Calculated properties

| crystal | symmetry | system | functional | remark | result | experiment |
|---|---|---|---|---|---|---|
| Zr2PdSb3 | P-4m2, No. 115 | - | HSE06 | without LO-TO splitting | maximum zone-center phonon frequency (no LO-TO splitting) 197 cm⁻¹ | - |
| GaB2P3 | P3m1, No. 156 | at a pressure of 4 GPa | HSE06 | - | calculated minimum direct band gap 2.151 eV | - |
| Ag2Al | Cmmm | - | HSE06 | - | calculated bandgap energy 0.00 eV | - |
| YScSi2 | Amm2 | - | MS-B86bl | - | average volume per atom 20.2 Å3/atom | - |
| NbP2 | C2/m | +3.6% uniaxial strain along [010], other dimensions held | HSE06 | - | calculated bandgap energy 0.00 eV | - |
| Ca2MgCo2 | Immm, No. 71 | - | PBEsol+DMFT | - | largest screened d-shell local moment in the paramagnetic phase 0.655 Bohr magnetons; max. d-shell μ_inst 1.413 Bohr magnetons; quasi-particle mass in units of the bare band mass 2.150 | - |
| VTe2 | P-6m2, No. 187 | - | HSE06 | - | maximum spin magnetic moment on a single atom 1.461 Bohr magnetons | - |
| Sn2Ge4Si3C3 | P1 | - | PBEsol | doubtful: it relaxed to a cell whose proportions differ from the given one's by over 8% | compression modulus 90 GPa | - |
| MgNi2Zn3 | P6/mmm, No. 191 | - | PET-OMat-S (machine-learned potential) | - | average volume per atom 14.7 Å3/atom | - |
| Pt2Co4AlGa5 | I4/mmm, No. 139 | - | r2SCAN | - | DOS within ~0.4 eV of EF 0.348 states/eV per atom | - |
| RbCdYBr5Cl | P1 | +2% uniaxial strain along [001], other dimensions held | r2SCAN+D3(BJ) | - | ε∞ (isotropic average) 2.828; long-wavelength refractive index n∞ averaged over polarisation directions 1.682 | - |
| B2NP | Pmn21, No. 31 | - | PBEsol | - | formation energy per atom -0.41 eV/atom | - |
| β-MgCl2 | - | - | rev-vdW-DF2 | - | calculated bandgap energy 5.33 eV | MgCl2 (R-3m): band gap 9.2 eV |
| SeO3 | P21/c, No. 14 | - | r2SCAN+D3(BJ) | - | wavenumber of the lowest-lying optical phonon at the Brillouin zone centre (negative if imaginary) 45.08 cm⁻¹ | - |
| SrCa2LaNi | P4/mmm, No. 123 | - | PBEsol | without LO-TO splitting | maximum zone-center phonon frequency (no LO-TO splitting) 196 cm⁻¹ | - |
| 10H-SiC | P3m1, No. 156 | under uniaxial strain of +1% in the [0001] direction | PBEsol | - | energy relative to the unstrained structure 1.700 meV per atom; longitudinal stress in uniaxial tension (+) or compression (−) 5.246 GPa | - |